DFT results

- MnBC5O5Cl2 (space group Fdd2): r²SCAN+U+rVV10 shifted to the HSE06 gap index of refraction along a at a wavelength of 589 nm 1.81, refractive index for 589 nm light polarised parallel to the b-axis 1.90, nc(589 nm) 1.82